Compound; Space group; Case; Method; Result
Hf₃SnO₈; Immm; -; r2SCAN; average volume per atom 12.5 Å³ per atom
CeTe; Fm-3m; +1.5% biaxial strain in the (001) plane; PBEsol; theoretical band-gap energy 0.00 eV
nickel metavanadate (NiV₂O₆); -; sheet, +1% biaxial strain in its plane; PBEsol+U; maximum site-projected spin moment 1.646 Bohr magnetons
YSc₂AlN₄; R3m; -; r2SCAN; static relative permittivity 41.8